Formula	Symmetry	Functional	Energy above hull (E_hull) [meV atom⁻¹]	Cohesive energy (E_coh) [eV atom⁻¹]	Volumetric mass density [g/cm3]	measured
Cr2VS4	C2/m, no. 12	r²SCAN	0.0	4.51	4.01	-
Na(C2H5O2N)(NO3)	Cc	r²SCAN	343	4.19	1.80	-
chalcopyrite beryllium silicon nitride	-	r²SCAN	0.0	5.91	3.25	BeSiN2 (wurtzite, P63mc): density 3.24 g/cm³ (X-ray density)
elpasolite Cs2NaInF6	-	r²SCAN	0.0	4.03	4.90	density 4.87 g/cm³ (K2NaCrF6 type, X-ray density)